Crystal & Space group & Case & Theory & Result \\
\hline
Al3CuCo & I4mm & +1% equibiaxial strain in (001) & GGA-PBEsol & cell length a 2.868 Å; c-axis length 15.80 Å; volumetric mass density 5.199 g/cm^3; mean nearest-neighbour distance 2.497 Å; shortest Co–X distance (X in the first shell) 2.452 Å; maximum distance from Co to its first-shell neighbors 2.455 Å \\
PdNi3 & Fm-3m & - & GGA-PBEsol & density of states within about 0.2 eV of the Fermi energy 1.619 states/eV per atom; average vF 2.370 10⁵ m/s; spin polarisation near the Fermi level -58.00 %; highest spin moment of any atom 0.635 μ_B \\
MnBr2 & C2/m & at a pressure of 4.5 GPa & rev-vdW-DF2 & net magnetization 0.00 μ_B/atom \\
MoFe2Al & I4/mmm & - & optB86b-vdW & density of states within about 0.4 eV of the Fermi energy 0.691 states/eV per atom; highest spin moment of any atom 1.006 μ_B \\